With hybrid DFT (HSE06), we obtain for cesium calcium chloride (CsCa₂Cl₅) in I4/mcm, No. 140 a calculated bandgap energy of 6.45 eV.
Calculations on Li2Cu5S5 in R3m with DFT (r2SCAN) yield a calculated bandgap energy of 0.00 eV.
Calculations on Sr2CuO2F2 in I4/mmm with DFT (r2SCAN) yield a calculated bandgap energy of 0.58 eV.
With r2SCAN+rVV10, we obtain for cesium thallium iodide (CsTlI₃) in Pm3̄m, No. 221 a calculated bandgap energy of 0.00 eV.